crystal & symmetry & system & method & density of electronic states g(E) within roughly 0.2 eV on either side of the Fermi level [states/eV per atom] \\
\hline
tetragonal FePtTa₄ & P4/mcc, no. 124 & (101) surface plane, 7.9 Å thin film & SCAN+rVV10 & 0.916 \\
tetragonal CuSb₂Yb & P4/nmm, no. 129 & (101) surface plane, 11.7 Å thin film & HISS & 0.323 \\